BaZrPt (P4/nmm) / r2SCAN / states at the Fermi level per eV per atom of its element (Ba 5d) 0.95 / states at the Fermi level per eV per atom of its element (Zr 4d) 1.17 / states at the Fermi level per eV per atom of its element (Pt 5d) 0.16
TiPdAl5 (P4/mmm, tetragonal) / r2SCAN / states at the Fermi level per eV per atom of its element (Ti 3d) 1.33 / states at the Fermi level per eV per atom of its element (Pd 4d) 0.12 / states at the Fermi level per eV per atom of its element (Al 3p) 0.21
LaPt2Zn (R-3m, rhombohedral) / r2SCAN / states at the Fermi level per eV per atom of its element (La 5d) 0.40 / states at the Fermi level per eV per atom of its element (La 4f) 0.048 / states at the Fermi level per eV per atom of its element (Pt 5d) 0.12 / states at the Fermi level per eV per atom of its element (Zn 3d) 0.008
ScHf2Ag (Pmma, orthorhombic) / r2SCAN / states at the Fermi level per eV per atom of its element (Sc 3d) 0.98 / states at the Fermi level per eV per atom of its element (Hf 5d) 0.61 / states at the Fermi level per eV per atom of its element (Ag 4d) 0.072
Ta3Fe8Pt (R3m, rhombohedral) / r2SCAN / states at the Fermi level per eV per atom of its element (Ta 5d) 0.93 / states at the Fermi level per eV per atom of its element (Fe 3d) 0.61 / states at the Fermi level per eV per atom of its element (Pt 5d) 0.42
Hf4Ni3Pd (Pmm2, orthorhombic) / r2SCAN / states at the Fermi level per eV per atom of its element (Hf 5d) 0.72 / states at the Fermi level per eV per atom of its element (Ni 3d) 0.23 / states at the Fermi level per eV per atom of its element (Pd 4d) 0.099
Y2IrAuGa4 (Amm2) / r2SCAN / states at the Fermi level per eV per atom of its element (Y 4d) 0.56 / states at the Fermi level per eV per atom of its element (Ir 5d) 0.41 / states at the Fermi level per eV per atom of its element (Au 5d) 0.071 / states at the Fermi level per eV per atom of its element (Ga 4s) 0.023 / states at the Fermi level per eV per atom of its element (Ga 4p) 0.24
Ba2Rh4InSn3 (P-4m2, tetragonal) / r2SCAN / states at the Fermi level per eV per atom of its element (Ba 5d) 0.46 / states at the Fermi level per eV per atom of its element (Rh 4d) 0.53 / states at the Fermi level per eV per atom of its element (In 5s) 0.078 / states at the Fermi level per eV per atom of its element (In 5p) 0.43 / states at the Fermi level per eV per atom of its element (Sn 5s) 0.053 / states at the Fermi level per eV per atom of its element (Sn 5p) 0.47
LaAsSe (P2_1/m, monoclinic) / r2SCAN+rVV10 / states at the Fermi level per eV per atom of its element (La 5d) 0.004 / states at the Fermi level per eV per atom of its element (La 4f) 0.002 / states at the Fermi level per eV per atom of its element (As 4s) 0.004 / states at the Fermi level per eV per atom of its element (As 4p) 0.022 / states at the Fermi level per eV per atom of its element (Se 4p) 0.007
SrNiAsH (P4/nmm, tetragonal) / r2SCAN / states at the Fermi level per eV per atom of its element (Sr 4d) 0.24 / states at the Fermi level per eV per atom of its element (Ni 3d) 0.78 / states at the Fermi level per eV per atom of its element (As 4s) 0.015 / states at the Fermi level per eV per atom of its element (As 4p) 0.55 / states at the Fermi level per eV per atom of its element (H 1s) 0.017
Ti2Ir3In2 (R-3m) / r2SCAN / states at the Fermi level per eV per atom of its element (Ti 3d) 0.44 / states at the Fermi level per eV per atom of its element (Ir 5d) 0.22 / states at the Fermi level per eV per atom of its element (In 5s) 0.045 / states at the Fermi level per eV per atom of its element (In 5p) 0.21
ordered NiSb1.5As0.5 (Pm, monoclinic) / r2SCAN / states at the Fermi level per eV per atom of its element (Ni 3d) 0.41 / states at the Fermi level per eV per atom of its element (Sb 5s) 0.062 / states at the Fermi level per eV per atom of its element (Sb 5p) 0.30 / states at the Fermi level per eV per atom of its element (As 4s) 0.054 / states at the Fermi level per eV per atom of its element (As 4p) 0.29
Ti4AlCN2 (P6_3/mmc, hexagonal) / r2SCAN / states at the Fermi level per eV per atom of its element (Ti 3d) 0.71 / states at the Fermi level per eV per atom of its element (Al 3p) 0.079 / states at the Fermi level per eV per atom of its element (C 2p) 0.19 / states at the Fermi level per eV per atom of its element (N 2p) 0.087
Ca2PuTe3 (Immm, orthorhombic) / r2SCAN+rVV10 / states at the Fermi level per eV per atom of its element (Ca 3d) 0.11 / states at the Fermi level per eV per atom of its element (Pu 6d) 0.28 / states at the Fermi level per eV per atom of its element (Pu 5f) 1.19 / states at the Fermi level per eV per atom of its element (Te 5s) 0.001 / states at the Fermi level per eV per atom of its element (Te 5p) 0.030
Sc2W4Ga3C3 (C2/c, monoclinic) / r2SCAN / states at the Fermi level per eV per atom of its element (Sc 3d) 0.42 / states at the Fermi level per eV per atom of its element (W 5d) 0.77 / states at the Fermi level per eV per atom of its element (Ga 4s) 0.028 / states at the Fermi level per eV per atom of its element (Ga 4p) 0.16 / states at the Fermi level per eV per atom of its element (C 2p) 0.086
indium (R-3m, rhombohedral) / r2SCAN / states at the Fermi level per eV per atom of its element (In 5s) 0.090 / states at the Fermi level per eV per atom of its element (In 5p) 0.30
NbVPd14 (P4/mmm, tetragonal) / r2SCAN / states at the Fermi level per eV per atom of its element (Nb 4d) 0.65 / states at the Fermi level per eV per atom of its element (V 3d) 1.39 / states at the Fermi level per eV per atom of its element (Pd 4d) 0.78
V2Cr4Ga3C3 (C2/c, monoclinic) / r2SCAN / states at the Fermi level per eV per atom of its element (V 3d) 0.77 / states at the Fermi level per eV per atom of its element (Cr 3d) 0.96 / states at the Fermi level per eV per atom of its element (Ga 4s) 0.022 / states at the Fermi level per eV per atom of its element (Ga 4p) 0.095 / states at the Fermi level per eV per atom of its element (C 2p) 0.087
Pd6Sn2Te (P-62m, hexagonal) / r2SCAN / states at the Fermi level per eV per atom of its element (Pd 4d) 0.21 / states at the Fermi level per eV per atom of its element (Sn 5s) 0.051 / states at the Fermi level per eV per atom of its element (Sn 5p) 0.39 / states at the Fermi level per eV per atom of its element (Te 5s) 0.097 / states at the Fermi level per eV per atom of its element (Te 5p) 0.39
Sc3Ga4Ge2 (P-62m, hexagonal) / r2SCAN / states at the Fermi level per eV per atom of its element (Sc 3d) 0.79 / states at the Fermi level per eV per atom of its element (Ga 4s) 0.046 / states at the Fermi level per eV per atom of its element (Ga 4p) 0.14 / states at the Fermi level per eV per atom of its element (Ge 4s) 0.010 / states at the Fermi level per eV per atom of its element (Ge 4p) 0.12
Cs3Cu2HgCl9 (P-3m1, trigonal) / r2SCAN+U+rVV10 / states at the Fermi level per eV per atom of its element (Cu 3d) 0.59 / states at the Fermi level per eV per atom of its element (Hg 5d) 0.12 / states at the Fermi level per eV per atom of its element (Cl 3p) 0.26
ZrCu9In2 (R-3m) / r2SCAN / states at the Fermi level per eV per atom of its element (Zr 4d) 1.67 / states at the Fermi level per eV per atom of its element (Cu 3d) 0.14 / states at the Fermi level per eV per atom of its element (In 5s) 0.053 / states at the Fermi level per eV per atom of its element (In 5p) 0.49
Sr4Pd2Au (Cm, monoclinic) / r2SCAN / states at the Fermi level per eV per atom of its element (Sr 4d) 0.41 / states at the Fermi level per eV per atom of its element (Pd 4d) 0.061 / states at the Fermi level per eV per atom of its element (Au 5d) 0.023
ZrPdCu4 (F-43m) / r2SCAN / states at the Fermi level per eV per atom of its element (Zr 4d) 0.46 / states at the Fermi level per eV per atom of its element (Pd 4d) 0.088 / states at the Fermi level per eV per atom of its element (Cu 3d) 0.11